InSb-I, interstitial Ru atom (Ru_i) by r²SCAN+rVV10 (remark: the guest may have taken a host atom's site) → distance from the Ru atom to its nearest neighbour, Sb (charge +2) 2.59 Å